Calculated properties

Formula, Symmetry, Theory, Result, experiment
Y₂ZrRhPt₂Zn₃, "Amm2, No. 38", r²SCAN, calculated band gap with SOC 0.00 eV, -
rocksalt zirconium carbide, -, r²SCAN, 11 component of the elastic stiffness tensor in Voigt notation 473 GPa; 12 component of the elastic stiffness tensor in Voigt notation 109 GPa; 44 component of the elastic stiffness tensor in Voigt notation 165 GPa, "C11 = 472 GPa (rock salt, single crystal), C12 = 98.7 GPa (rock salt, single crystal), C44 = 159.3 GPa (cubic, single crystal, 298 K)"
LaMgMnSnO₆, "Pc, No. 7", r2SCAN+U, electron effective mass m_e* along the b direction 1.2 m_e; electron effective mass at 6° from the a axis 3.5 m_e; electron effective mass in a direction tilted 6 degrees from the perpendicular to the ab plane 7.2 m_e, -
Sr₄MgAg₃, "Pmm2, No. 25", r²SCAN, visible light transmittance of a 10 nm film 49 %; energy width ΔE of the hyperbolic window 0.00 eV; mean imaginary part of the interband dielectric function from 800 to 2500 nm 32, -
K₃GdSb₂O₆, "P3̄m1, No. 164", r2SCAN shifted to the HSE06 gap, refractive index for 589 nm light polarised normal to the c axis 1.95; real part of the refractive index for E ∥ c at 589 nm 1.85, -
Fe5B2, Cmmm, r²SCAN, mean imaginary part of the interband dielectric function from 800 to 2500 nm 38, -
orthorhombic strontium digermanide, -, r²SCAN, effective mass of holes in the a direction 0.17 m_e; effective hole mass parallel to b 0.59 m_e; c-axis hole effective mass 0.64 m_e, -
YNi₆Ge₄, "P6̄m2, No. 187", r²SCAN, germanium 4p occupation number per atom 3.1; occupied Ge 4p band center relative to the Fermi level -4.23 eV, -
Sr₃Pt₄In₂, "C2/m, No. 12", r²SCAN, unscreened plasma energy of the conduction electrons 3.91 eV; lowest principal unscreened plasma frequency 2.27 eV; lowest plasmon frequency 10.95 eV; plasmonic figure of merit −ε′/ε″ at 633 nm 0.53; fraction of incident sunlight absorbed by an opaque specimen 42 %; visible light transmittance of a 10 nm film 45 %, -
Y2Cu, C2/m, r²SCAN, mean atoms-in-molecules (AIM) charge on Y 0.94 e; mean atoms-in-molecules (AIM) charge on Cu -1.88 e, -
SrY₂Ag, "P4mm, No. 99", r²SCAN, volume 32.5 A^3/atom, -
Hf₃TaNi₁₂, "P4/mmm, No. 123", r²SCAN, electronic density of states at the Fermi level N(E_F) 0.73 per eV per atom, -
BaAg2VSeS3, P1, r²SCAN, selenium 4p occupation number per atom 4.9; occupied Se 4p band center relative to the Fermi level -3.00 eV; sulfur 3p occupation number per atom 4.9; occupied S 3p band center relative to the Fermi level -3.45 eV, -
NaPbCrF6, P-31c, r2SCAN+U, magnetization M 0.33 μB/atom, -
KSn2(AsO4)3, R-3c, r2SCAN shifted to the HSE06 gap, refractive index for 589 nm light polarised normal to the c axis 1.69; real part of the refractive index for E ∥ c at 589 nm 1.71, -
LiTlSn₂Br₆, "R3, No. 146", r2SCAN+rVV10, NN Li–Br separation 2.76 Å; NN Sn–Br separation 2.79 Å; NN Tl–Br separation 3.22 Å, -